DFT results

ωB97M-V/SMD//B3LYP-D4 with no outer waters and a literature proton hydration energy gives the aqueous equilibrium [B(C4H4O6)(OH)] + H2O ⇌ [B(C4H4O6)(OH)2]⁻ + H⁺ (ligand, in any protonation state: L-tartrate) (remark: this method missed its lab check; the method's mean absolute error on like measurements is 4.1 log units) a pKa at 25 °C of -1.0 and a standard Gibbs energy of reaction at 25 °C of -5.7 kJ/mol.
RPBE-D3//r²SCAN+rVV10 predicts that SiMe3Cl adsorbed on GaN(10-10), with one OH on each top Ga and one H on each top N (coverage 1.01 per nm², reacted: split into SiC3H10O (with OH from the surface, unbound) and Cl (on Ga), 1 Si-Cl bond opened) (remark: not checked against measurements; other products may be lower) has a reactive adsorption energy from the gas (negative if exothermic) of -1.13 eV.
LAK on r²SCAN geometries gives zinc-blende SiC (3C, F-43m) containing 7.6×10²⁰ Tl atoms/cm³ in place of 1.56% of the C atoms (periodic array of neutral dopants, at the undoped r2SCAN lattice, no spin-orbit coupling) (remark: not checked against measurements) a share of the conduction band edge on Tl of 2.2 % and a spin splitting of the conduction band edge (minority minus majority) of 0.004 eV.
PW6B95-D3(BJ)//ωB97X-D3(BJ) predicts that the protolytic elimination of HI from Ta(NH2)3I2 + NH3 to form Ta(NH2)4I in the gas phase (remark: the same calculation in ωB97M-V missed its lab check on activation energies; the saddle lies below the separated products) has an activation enthalpy at 298 K (from separated reactants, singlet path) of 32.8 kJ/mol.
r²SCAN+rVV10 predicts that the band of the Si-O stretch of OH bonded to Hf and Si (one mode per cell) at the reacting site before the step O-H* + O-HfI3* → (O)2HfI2* + HI (earlier: HfI4 binds at O-H and loses I as HI) on amorphous SiO2 with 4.1 OH per nm² (1.5 nm² cell) (remark: not checked against measurements; one small patch, and a learned potential made the glass) has an infrared intensity (per cell, field normal to the surface) of 11 km/mol.
LAK on r²SCAN geometries predicts that cubic ZnS (F-43m) with In/(In+Zn) = 6.25% (1.6×10²¹ cm⁻³) (periodic array of neutral dopants, at the undoped r2SCAN lattice, no spin-orbit coupling) (remark: not checked against measurements; the conduction band edge is ill-defined) has a shift on doping of the lowest level into which the conduction band edge splits (majority spin) of -0.794 eV, a spectral weight of the lowest level into which the conduction band edge splits (majority spin) of 54 %, a shift on doping of the second-lowest level into which the conduction band edge splits (majority spin) of 0.483 eV and a spectral weight of the second-lowest level into which the conduction band edge splits (majority spin) of 44 %.
HSE06 on r²SCAN geometries gives an O atom (neighbours In at 2.12 Å (which has 5 O), In at 2.23 Å (6 O), In at 2.40 Å (6 O), In at 2.43 Å (6 O); 1.73 Å from the defect) at an O vacancy with one H 4.1 Å away (charge +1; as H on metal; the missing O was bonded to 4 In; the metals nearest to the vacant site are In at 2.2 Å, In at 2.3 Å, In at 2.5 Å, In at 2.7 Å and Zn at 2.9 Å) in amorphous indium-zinc oxide (5:1 In:Zn) (remark: such values missed their lab check; a learned potential made the glass; the sign means little, as η is near 1) a quadrupole coupling C_Q of ¹⁷O of 1.48 MHz and a field-gradient asymmetry η of 0.96.
r²SCAN+rVV10//rev-vdW-DF2 predicts that the surface reaction SiH3CH3(ads) → SiH2CH3(ads) + H(ads) on Ni/Si-terminated NiSi(111) initially covered with 6.9 Cl adatoms per nm² (1.16 nm² cell) (remark: the same calculation in rev-vdW-DF2 missed its lab check on clean surfaces' barriers; the layer rearranges into a higher form than its reference, and a lower one may exist; the saddle has no imaginary mode on a rigid slab; the surface itself rearranges) has a reverse activation barrier from the separately adsorbed products of 0.46 eV.
rev-vdW-DF2 gives the reaction Ru(dmpd)2* → Ru(CH3C(CH)CHC(CH2)CH3)(dmpd)* + H* on Ru(0001) precovered with 10.1 H per nm² (1.59 nm² cell, dmpd: 2,4-dimethylpentadienyl) (remark: this method missed its lab check on clean surfaces' barriers; the search may have missed a lower arrangement of the layer; any barrier to entering the layer is left out) an energy of the transition state relative to the gas-phase reactant of -0.83 eV.
DFT (r2SCAN) predicts that (O2)_i in a-InZnO (In:Zn = 1:5) (at a site beside a void where it rests at charge 0 as a triplet O2 molecule, with O bonded to Zn at 2.26 Å, and O bonded to Zn at 2.24 Å, Fermi level at the conduction band minimum, against O2 gas) (remark: a learned potential made the glass; not checked against measurements, and a related check on crystals missed; without dispersion; one site in one model; in a larger cell the conduction band may take its electrons) has a formation energy (charge -2) of 0.07 eV.
HSE06-D3(BJ)//r²SCAN+rVV10 predicts that the reaction W(CO)6 → W(CO)5* + CO (neutral ligand's displacement) on hydroxylated alpha-Al2O3 (0001) surface with 15.3 bridging OH groups per square nanometre (1.37 nm² cell) (remark: not checked against measurements; a lower path may exist) has an activation barrier (from the adsorbed state) of 1.58 eV, a transition-state energy (relative to the separated reactants) of 1.01 eV, a reverse barrier (from the adsorbed products) of 0.84 eV and an overall barrier (largest rise from any state to a later one, desorption included) of 1.58 eV.
optB86b-vdW on r²SCAN geometries gives Sb in an interstitial position (Sb_i) in orthorhombic TiSi2 (space group Cmcm) (remark: not checked against measurements; it pushes an atom of Si off its site) a solution energy (against bulk Sb) of 6.05 eV.
DFT (r2SCAN) gives an extra He atom in amorphous Ti35Al15N50 (mean over cells) (remark: not checked against measurements; the glass itself settled at a site, which makes this unsure; leaves out a cell with no converged saddle; a learned potential made the glass) a zero-point correction to the activation energy of diffusion of 0.02 eV.
rev-vdW-DF2 predicts that SiHCl3 adsorbed on the Mo-precovered (19.4 nm⁻²), Si-terminated (112) surface of tetragonal MoSi2 (1.24 nm² cell) (remark: an adsorbed state may be short-lived; it may split as it lands) has a net Bader charge on the adsorbate of -0.16 e, a work function change on adsorption of -0.35 eV and a highest harmonic wavenumber of the adsorbate of 2096 cm-1.
LAK on r²SCAN geometries gives the P-4m2 phase of Si3Ge with antimony substituted for 1.56% of its germanium atoms (1.9×10²⁰ dopants per cm³) (ordered alloy, periodic array of neutral dopants, at the undoped r2SCAN lattice, no spin-orbit coupling) (remark: the same calculation in HSE06 missed its lab check; the sampled k-points may miss some valleys) a Fermi level above the valence band edge of 1.107 eV, an optical effective mass of the electrons of 0.444 m_e and a unscreened plasma energy of 0.765 eV.
DFT (r2SCAN) predicts that an O atom (bonded to 1 In and 2 Ga at 1.83 to 2.07 Å) in amorphous indium-gallium oxide (1:5 In:Ga) (defect-free, quenched sample 6) (remark: such values missed their lab check; a learned potential made the glass) has a quadrupole coupling C_Q of ¹⁷O of 4.57 MHz and a field-gradient asymmetry η of 0.35.